Simulation summary

the gas-phase ion-pair formation e⁻ + YH(NHMe)2 → YH(NHMe)⁻ + NHMe⁺ (rearranged) + e⁻ was studied in ωB97M-V//ωB97X-D3(BJ) (remark: not checked against measurements), where its thermodynamic threshold (T = 0 K) equals 9.14 eV.
Within r2SCAN+rVV10, a freestanding (001)-oriented HfO$_2$ thin film 4 cation layers thick, cut from the ferroelectric orthorhombic Pca2_1 phase (c-axis polarization, 26 Å² cell, 2 H$_2$O added to each surface, 1 H⁺ relocated from the positively poled to the negatively poled surface) (remark: not checked against measurements) is found to have an out-of-plane distance between metal-ion layers 1 and 2, numbered from the positively poled face of 2.514 angstrom, an out-of-plane distance between metal-ion layers 2 and 3, numbered from the positively poled face of 2.513 angstrom and an out-of-plane distance between metal-ion layers 3 and 4, numbered from the positively poled face of 2.505 angstrom.
Ag-doped Al(111) (one substitutional Ag in the topmost layer) was studied in BEEF-vdW on rescaled rev-vdW-DF2 geometries (remark: the same calculation in rev-vdW-DF2 missed its lab check on pure metals), where its Ag-for-Al substitution energy vs. solid silver and aluminum equals -0.07 eV and its seg. energy (ref. like site at depth 4.7 Å, negative favors this site) equals -0.35 eV.
An O atom (bonded to 1 Ga and 2 Zn; 2.70 Å from the defect) at interstitial H (charge +1; as a hydroxyl; nearest metals Ga at 2.3 Å, Zn at 2.6 Å, Ga at 2.7 Å, Zn at 2.9 Å and Zn at 3.1 Å) in amorphous GaZnO_x (Ga/Zn = 1/5) was studied in HSE06 on r2SCAN geometries (remark: such values missed their lab check; a learned potential made the glass; the sign means little, as η is near 1), where its oxygen-17 quadrupolar coupling C_Q equals -4.51 MHz.
Within HSE06 on r2SCAN geometries, an O vacancy (charge +1; the missing O was bonded to 2 Ga and 1 Zn; nearest metals Ga at 1.6 Å, Ga at 1.8 Å, Zn at 2.5 Å, Ga at 3.0 Å and Zn at 3.3 Å) in amorphous GaZnO_x (Ga/Zn = 1/1) (remark: not checked against measurements; a learned potential made the glass; this form is never the stable one in HSE06) is found to have a standard deviation of the complete electron paramagnetic resonance line shape from hyperfine coupling to indium, gallium and hydrogen nuclei of 89.1 mT, a standard deviation σ of the entire In, Ga and H hyperfine pattern in ESR after removing the nucleus with the largest contribution of 16.3 mT and a spin participation number divided by the number of atoms in the cell (N ≈ 160) of 0.037.
A Ga antisite on the As site (GaAs) in CuAu-I ordered GaInAs$_2$ (In and Ga in alternate (001) planes (the real alloy is mostly random), charge 0, atom: In with 3 As at 2.61 to 2.74 Å and 1 Ga at 2.75 Å, 2.7 Å from the defect) was studied in r2SCAN meta-GGA, where its net Bader charge on In in the ground state equals 0.54 e and its defect-induced change in the Bader charge on indium equals -0.17 e.
Within r2SCAN+rVV10, a free-standing (101) film of 8 cation layers cut from polar orthorhombic (Pca21) Hf0.5Zr0.5O2 (polar axis c, Hf and Zr in alternate planes, with 2 H2O taken up on each face per 37 Å² cell) (remark: not checked against measurements; includes the effect of the field from its faces' net charge; it may have no barrier to the lower form; only metastable) is found to have a half the slab's total excess 2D stress along the 5.04 Å lattice vector (tensile positive) of -2.26 N/m, an excess in-plane normal force per unit width per face perpendicular to the 5.04 Å cell edge (positive in tension) of 0.28 N/m and a magnitude of the excess shear stress per face along the 5.04 Å cell edge of 0.42 N/m.
monoclinic Hf$_{0.5}$Zr$_{0.5}$O$_2$ (P21/c) alloyed with Sc and W at 6.25% and 3.12% of the metal sites, respectively (fully relaxed, single Zr$_{15}$Hf$_{14}$Sc$_2$WO$_{64}$ SQS) was studied in DFT-LDA, where its mean strain-clamped static permittivity, electronic plus ionic equals 19.0, its lowest principal static dielectric constant at constant strain equals 15.4, its intermediate principal static dielectric constant at constant strain equals 19.7 and its highest principal static k value at fixed strain equals 21.8.